{"compound": "IrCoTlCl6", "space_group": "C2", "method": "r2SCAN+U+rVV10", "mean Tl Bader volume [Å^3]": 33.2, "mean Co Bader volume [Å^3]": 10.6, "mean Ir Bader volume [Å^3]": 14.8, "mean Cl Bader volume [Å^3]": 27.7}
{"compound": "Pd3NiTi2HfAs4", "space_group": "Pm", "method": "r²SCAN", "mean Hf Bader volume [Å^3]": 13.4, "mean Ti Bader volume [Å^3]": 10.5, "mean Ni Bader volume [Å^3]": 12.6, "mean Pd Bader volume [Å^3]": 18.0, "mean As Bader volume [Å^3]": 20.4}
{"compound": "CaAg2O4", "space_group": "Pbcm", "method": "r²SCAN", "mean Ag Bader volume [Å^3]": 14.5, "mean Ca Bader volume [Å^3]": 11.6, "mean O Bader volume [Å^3]": 12.6}
{"compound": "Ag5Sb", "space_group": "P-62m", "method": "r²SCAN", "mean Ag Bader volume [Å^3]": 17.9, "mean Sb Bader volume [Å^3]": 22.5}
{"compound": "Rb", "space_group": "I4/mmm", "method": "r²SCAN", "mean Rb Bader volume [Å^3]": 94.8}
{"compound": "Ag7Mg12Ba2", "space_group": "P-6", "method": "r²SCAN", "mean Ba Bader volume [Å^3]": 30.0, "mean Mg Bader volume [Å^3]": 9.3, "mean Ag Bader volume [Å^3]": 44.6}
{"compound": "Cd2MgLa", "space_group": "Fm-3m", "method": "r²SCAN", "mean La Bader volume [Å^3]": 24.4, "mean Mg Bader volume [Å^3]": 9.3, "mean Cd Bader volume [Å^3]": 34.2}
{"compound": "Ga3Rh2Ca", "space_group": "P6/mmm", "method": "r²SCAN", "mean Ca Bader volume [Å^3]": 13.3, "mean Rh Bader volume [Å^3]": 20.5, "mean Ga Bader volume [Å^3]": 16.2}
{"compound": "bismuthinite (Bi2S3)", "space_group": "Pnma", "method": "r2SCAN+rVV10", "mean Bi Bader volume [Å^3]": 22.6, "mean S Bader volume [Å^3]": 26.8}
{"compound": "In4Ag7Mg", "space_group": "P-1", "method": "r²SCAN", "mean Mg Bader volume [Å^3]": 7.1, "mean Ag Bader volume [Å^3]": 21.0, "mean In Bader volume [Å^3]": 21.6}
{"compound": "Pd6HfSb", "space_group": "P4/mmm", "method": "r²SCAN", "mean Hf Bader volume [Å^3]": 12.4, "mean Pd Bader volume [Å^3]": 16.4, "mean Sb Bader volume [Å^3]": 17.6}
{"compound": "Cd(H2PO4)2·2H2O", "space_group": "P21/c", "method": "r2SCAN+rVV10", "mean Cd Bader volume [Å^3]": 14.5, "mean H Bader volume [Å^3]": 1.4, "mean P Bader volume [Å^3]": 2.9, "mean O Bader volume [Å^3]": 16.7}
{"compound": "RhCoFe4", "space_group": "C2/m", "method": "r²SCAN", "mean Fe Bader volume [Å^3]": 11.3, "mean Co Bader volume [Å^3]": 12.1, "mean Rh Bader volume [Å^3]": 16.2}
{"compound": "Al3Cu2Ca4", "space_group": "C2/m", "method": "r²SCAN", "mean Ca Bader volume [Å^3]": 17.8, "mean Cu Bader volume [Å^3]": 28.1, "mean Al Bader volume [Å^3]": 29.7}
{"compound": "Hg3S2F2", "space_group": "I213", "method": "r²SCAN", "mean Hg Bader volume [Å^3]": 21.1, "mean S Bader volume [Å^3]": 22.5, "mean F Bader volume [Å^3]": 14.4}
{"compound": "TiNaRb2OF5", "space_group": "I4mm", "method": "r²SCAN", "mean Rb Bader volume [Å^3]": 23.4, "mean Na Bader volume [Å^3]": 8.0, "mean Ti Bader volume [Å^3]": 6.8, "mean O Bader volume [Å^3]": 16.1, "mean F Bader volume [Å^3]": 14.8}